slab model of the orthorhombic Pca21 HfO₂ (011) surface (free-standing, 8 cation layers), P ∥ c, OH⁻(ads) on the P+ face and H⁺(ads) on the P− face, 2 of each per 37 Å² cell / HSE06 on r2SCAN+rVV10 geometries (remark: not checked against measurements; it may have no barrier to the lower form; sensitive to the arrangement of H; only metastable; the k-mesh can miss a band edge) / electron affinity (from the bulk band edge, polarization's positive face): 0.62 eV / electron affinity (from the bulk band edge, polarization's negative face): -0.13 eV
polar orthorhombic ZrO₂ (space group 29) with cation-site Sc at 6.25% and compensating O vacancies on 1.56% of the O sublattice, (001) film, equibiaxial strain -3%, one SQS realization (Zr₃₀Sc₂O₆₃), lowest unconstrained path found for polarization switching in 32 f.u. / HSE06 on r2SCAN+rVV10 geometries (remark: not checked against measurements; the path passes a structure below both polar states) / switching barrier: 25.6 meV per formula unit
BPSG dielectric containing three boron and two phosphorus atoms per 14 silicon atoms (represented by Si₂₈B₆P₄O₇₅), one Cl2 molecule, at the minimum-energy site of one simulation cell, centre 3 Å from the closest atom of the guest-free glass, closest contact Cl···O = 2.94 Å / r2SCAN on r2SCAN+rVV10 geometries (remark: not checked against measurements; the glass is a bond-switching model) / solution energy (from the free gas, negative if bound): -0.19 eV
melt-quenched amorphous InGaZnO₄ (quench rate 3 K/ps), O atom (bonded to 1 In, 1 Ga and 2 Zn; 2.81 Å from the defect) at interstitial H (charge +1; as a hydroxyl; nearest metals Zn at 2.5 Å, Zn at 2.6 Å, In at 2.7 Å, Zn at 2.9 Å and Zn at 3.0 Å) / r2SCAN meta-GGA (remark: not checked against measurements; a learned potential made the glass; without the cell's charged background, about 0.2 eV higher per unit of positive charge; with the core hole its sign may differ) / initial-state O 1s binding-energy shift (relative to its element's mean in the defect-free film): 0.32 eV / initial-state O 1s binding-energy shift (relative to the same atom without the defect): 0.03 eV
H-capped silicon (100)-(2×1) surface, one H on each atom of the dimers, reaction Si-H* + butanal → Si-(butanal·H)*, 1.18 nm² periodic slab model / optB88-vdW//r2SCAN+rVV10 (remark: r2SCAN+rVV10 missed its lab check on barriers) / activation barrier (from the adsorbed state): 1.14 eV / transition-state energy (relative to the separated reactants): 0.68 eV
gas-phase reaction GeCl4(NCMe) → GeCl4 + MeCN, NCMe: acetonitrile / PBE0-D3(BJ) (remark: not checked against measurements; a ligand is only loosely held) / bond dissociation enthalpy at 298 K: 8.1 kJ/mol / reaction entropy at 298 K and 1 bar: 102 J/(mol K)
titanium on the boron site in freestanding monolayer h-BN / rev-vdW-DF2 (remark: depends on the cell's size; a lower bound, as the guest's own compounds aren't counted; not checked against measurements) / formation energy when neutral (B-rich, with Ti from hcp Ti): 3.58 eV / formation energy when neutral (N-rich, with Ti from hcp Ti): 1.03 eV
(0001) facet of a graphite crystal, one impact of a neutral 14 eV Ar atom, 60° off-normal incidence, aimed along a line 1.79 Å from one top-layer C atom and 1.37 Å from another, substrate temperature 0 K, depths relative to the highest substrate atom, negative above it / r2SCAN molecular dynamics (remark: one trajectory, not a mean) / depth of the projectile (at 1.3 fs): -3.40 Å / depth of the projectile (at 9.2 fs): -3.07 Å / depth of the projectile (at 17.1 fs): -2.75 Å / depth of the projectile (at 25.1 fs): -2.44 Å / depth of the projectile (at 33.3 fs): -2.17 Å / depth of the projectile (at 42 fs): -1.97 Å